Simulation summary

1. In4SbP3 (P-43m): r2SCAN ΔHf -0.29 eV atom⁻¹
2. ordered Hf0.75Zr0.25S2 (C2/m, #12), -1.5% biaxial strain in the (100) plane: vdW-DF-C09 calculated lowest direct band-gap energy E_dir 0.729 eV
3. WSeTe, nanosheet: RPBE calculated Eg 1.28 eV
4. Cu2GaAlO4 (P-3m1): PBEsol electron effective mass m* 0.54 m0
5. ordered W0.5Mo0.5 (R-3m, #166), at 6 GPa: PBEsol atomic volume 15.6 Å3/atom
6. ordered BiIn0.5Ga0.5O3 (P-6m2, #187): MACE-MPA-0 (machine-learned potential) ΔHf -1.57 eV atom⁻¹
7. SbGa3P4 (R3m, #160): SevenNet-0 (machine-learned potential) (remark: without LO-TO splitting) highest optical phonon frequency at Γ 336 cm-1
8. InAlO3 (Pm-3m, #221): PBE ΔHf -1.84 eV atom⁻¹